{"formula": "the reaction Si2H6* → SiH3SiH2* + H* on Ru(0001) precovered with 11.8 O per nm²", "case": "1.02 nm² cell", "xc": "rev-vdW-DF2", "remark": "this method missed its lab check on clean surfaces' barriers; it may split as it lands", "activation barrier from the adsorbed reactant [eV]": 0.06}
{"formula": "the reaction SiCl2* → SiCl* + Cl* on Mo(110) precovered with 14.3 Si per nm²", "case": "1.12 nm² cell", "xc": "rev-vdW-DF2", "remark": "this method missed its lab check on clean surfaces' barriers; the surface itself rearranges; the layer rearranges into a higher form than its reference, and a lower one may exist", "activation barrier from the adsorbed reactant [eV]": 0.62}